Hg3SeTe2 [Imm2] by DFT-PBEsol => ρ<sub>calc</sub> 7.931 g cm⁻³, average nearest-neighbor distance 2.718 Å, a-axis length 4.530 Å, lattice parameter b 13.58 Å, lattice constant c 6.371 Å, average distance from the Hg site to its 4 nearest neighbors 2.770 Å
monoclinic Si<sub>2</sub>GeO<sub>6</sub> [C2, no. 5], +1.6% biaxial strain in the (010) plane by DFT-PBE => E<sub>strained</sub> − E<sub>unstrained</sub> 2.198 meV/atom, ⟨σ<sub>∥</sub>⟩ (tension positive) 1.590 GPa
ZnHgTe2 [R3m], +1% biaxial strain in the (0001) plane by DFT (LDA) (remark: without LO-TO splitting) => top zone-centre optical mode 182 cm-1
cubic magnesium metal [Im-3m, no. 229] by DFT-PBE => DOS within ~0.2 eV of E<sub>F</sub> 0.430 states/eV per atom, energy relative to hcp 31.06 meV/atom
tetragonal lanthanum nickel borocarbide [I4/mmm, no. 139] by DFT-PBEsol => DOS within ~0.2 eV of E<sub>F</sub> 0.368 states/eV per atom, Drude ħω_p (rms average over x, y and z) 4.723 eV, Drude ħω_p (ab-plane component) 5.061 eV, Drude plasma energy ħω_p along the c axis 3.962 eV, orientation-averaged ρλ product 11.69 10⁻¹⁶ Ω m², basal-plane resistivity scaling figure of merit (ρ<sub>0λ</sub>) 9.828 10⁻¹⁶ Ω m²
tetragonal thoria [I4<sub>1</sub>/amd, no. 141] by DFT-PBEsol => enthalpy of formation -3.7 eV per atom; vs measured: ThO2 (cubic, Fm-3m): formation enthalpy = -1227 kJ/mol
Ba2ZrTiO6 [Amm2], +3% biaxial strain in the (001) plane, other dimensions held by rigid-ion Morse (force field) (remark: doubtful) => E<sub>strained</sub> − E<sub>unstrained</sub> 29.06 meV/atom, ⟨σ<sub>∥</sub>⟩ (tension positive) 10.41 GPa
orthorhombic BaSrCdO<sub>3</sub> [Imm2, no. 44] by DFT-PBE (remark: doubtful: it includes the strain energy of another functional's geometry) => enthalpy of formation -2.0 eV per atom